First-principles data

- product complex for the gas-phase ligand-exchange reaction GaF3 + In(CH3)3 → Ga(CH3)F2 + In(CH3)2F, singlet spin state: PBE0-D3(BJ)//ωB97X-D3(BJ) (remark: not checked against measurements) H_rel (298 K, separated reactants as zero) -250.4 kJ/mol
- reactant complex of the gas-phase ligand exchange Ni(acac)2 + Al(CH3)2Cl → Ni(acac)Cl + Al(acac)(CH3)2, triplet; acac: acetylacetonate: PW6B95-D3(BJ)//ωB97X-D3(BJ) (remark: not checked against measurements; a ground state's spin is unsure) H_rel (298 K, separated reactants as zero) -126.9 kJ/mol
- the reactant complex of the gas-phase protolysis HfCl4 + (CH3)2NNH2 → Hf(CH3N(CH3)NH)Cl3 + HCl, singlet: PBE0-D3(BJ)//ωB97X-D3(BJ) (remark: not checked against measurements) H_rel (298 K, separated reactants as zero) -104.1 kJ/mol
- pre-reaction complex of the gas-phase protonolysis MoO2F2 + HN(CH3)2 → MoO2(N(CH3)2)F + HF, singlet spin state: ωB97M-V//ωB97X-D3(BJ) (remark: not checked against measurements) H_rel (298 K, separated reactants as zero) -110.3 kJ/mol
- ligand-transfer intermediate in the gas-phase reaction TiHBr3 + BH3 → TiH2Br2 + BH2Br, spin singlet, original and newly formed bonds coexisting: r2SCAN-D4//ωB97X-D3(BJ) (remark: not checked against measurements) H_rel (298 K, separated reactants as zero) -96.8 kJ/mol
- product complex for the gas-phase ligand-exchange reaction WH2(O)F2 + BH3 → WH3(O)F + BH2F, singlet spin state: ωB97M-V//ωB97X-D3(BJ) (ωB97X-V for some structures) (remark: not checked against measurements) H_rel (298 K, separated reactants as zero) -117.2 kJ/mol
- the reactant complex of the gas-phase ligand exchange HfH2Cl2 + BH3 → HfH3Cl + BH2Cl, singlet: ωB97M-V//ωB97X-D3(BJ) (remark: not checked against measurements) H_rel (298 K, separated reactants as zero) -221.4 kJ/mol
- WOF4···SiHCl reactant complex on the gas-phase insertion pathway to WO(SiHClF)F3, singlet spin state: r2SCAN-D4//ωB97X-D3(BJ) (remark: not checked against measurements) H_rel (298 K, separated reactants as zero) -66.9 kJ/mol
- reactant complex of the gas-phase protolysis WH2Cp2 + HBr → WH2CpBr + CpH, singlet spin state: r2SCAN-D4//ωB97X-D3(BJ) (remark: not checked against measurements) H_rel (298 K, separated reactants as zero) -39.3 kJ/mol
- reactant complex of the gas-phase abstraction Pt(MeCp)(CH3)3 + F → Pt(MeCp)(CH2)(CH3)2 + HF, S = 1/2: r2SCAN-D4//ωB97X-D3(BJ) (remark: not checked against measurements) H_rel (298 K, separated reactants as zero) -220.0 kJ/mol
- reactant complex of the gas-phase silylation ScCp2Cl + Si2H6 → Sc(SiH3)Cp2 + SiH3Cl, singlet spin state: ωB97M-V//ωB97X-D3(BJ) (remark: not checked against measurements) H_rel (298 K, separated reactants as zero) -31.9 kJ/mol
- reactant complex of the gas-phase oxidative addition CuCp + HI → CuHCpI, singlet spin state: PBE0-D3(BJ)//ωB97X-D3(BJ) (remark: not checked against measurements) H_rel (298 K, separated reactants as zero) -93.1 kJ/mol
- encounter complex for gas-phase conversion of HfH2F2 and BH3 into HfH3F and BH2F by ligand exchange, singlet spin state: r2SCAN-D4//ωB97X-D3(BJ) (remark: not checked against measurements) H_rel (298 K, separated reactants as zero) -233.4 kJ/mol
- PtCl2(CO)2···SiHCl reactant complex on the gas-phase insertion pathway to Pt(SiHCl2)Cl(CO)2, singlet spin state: ωB97M-V//ωB97X-D3(BJ) (remark: not checked against measurements) H_rel (298 K, separated reactants as zero) -53.2 kJ/mol
- entrance-channel complex of gas-phase protonolysis, AlH(CH3)2 + (CH3)2NNH2 → AlH(CH3N(CH3)NH)(CH3) + CH4, singlet spin state: PBE0-D3(BJ)//ωB97X-D3(BJ) (remark: not checked against measurements) H_rel (298 K, separated reactants as zero) -117.6 kJ/mol
- the reactant complex of the gas-phase ligand exchange WOF4 + SiH3N(CH3)2 → WO(N(CH3)2)F3 + SiH3F, singlet: r2SCAN-D4//ωB97X-D3(BJ) (remark: not checked against measurements) H_rel (298 K, separated reactants as zero) -89.5 kJ/mol
- the product complex of the gas-phase protolysis Co(EtCp)2 + N2H4 → Co(NH2NH)(EtCp) + EtCpH, doublet; EtCpH: 1-ethylcyclopentadiene: ωB97M-V//ωB97X-D3(BJ) (remark: not checked against measurements) H_rel (298 K, separated reactants as zero) 68.2 kJ/mol
- pre-reactive complex for the protonolysis reaction Nb(OH)3F2 + H2O → Nb(OH)4F + HF in the gas phase, singlet spin state: PBE0-D3(BJ)//ωB97X-D3(BJ) (remark: not checked against measurements) H_rel (298 K, separated reactants as zero) -46.7 kJ/mol
- intermediate in the gas-phase protonolysis reaction Pt(CH2CHCH2)2 + HI → Pt(CH2CHCH2)I + CH3CHCH2, on the singlet surface, with no reacting bonds present except the existing Pt–C and the new Pt–I: r2SCAN-D4//ωB97X-D3(BJ) (remark: not checked against measurements) H_rel (298 K, separated reactants as zero) -38.7 kJ/mol
- product-complex minimum on the gas-phase potential energy surface for the protolysis ReF6 + H2O2 → Re(OOH)F5 + HF, S = 1/2: PBE0-D3(BJ)//ωB97X-D3(BJ) (remark: not checked against measurements; strong spin-orbit coupling is left out) H_rel (298 K, separated reactants as zero) -65.9 kJ/mol
- pre-reaction complex of the gas-phase oxidative addition RhCl3 + H2O → RhH(OH)Cl3, singlet spin state: PW6B95-D3(BJ)//ωB97X-D3(BJ) (remark: not checked against measurements; a ground state's spin is unsure) H_rel (298 K, separated reactants as zero) -92.9 kJ/mol
- pre-reaction complex of the gas-phase protonolysis WO2Cl2 + HN(CH3)2 → WO2(N(CH3)2)Cl + HCl, singlet spin state: PW6B95-D3(BJ)//ωB97X-D3(BJ) (remark: not checked against measurements) H_rel (298 K, separated reactants as zero) -100.6 kJ/mol
- the reactant complex of the gas-phase abstraction NbF5 + GeH3 → NbF4 + GeH3F, doublet: r2SCAN-D4//ωB97X-D3(BJ) (remark: not checked against measurements) H_rel (298 K, separated reactants as zero) -19.0 kJ/mol
- the reactant complex of the gas-phase protolysis ZrF4 + HN(CH3)2 → Zr(N(CH3)2)F3 + HF, singlet: r2SCAN-D4//ωB97X-D3(BJ) (remark: not checked against measurements) H_rel (298 K, separated reactants as zero) -108.3 kJ/mol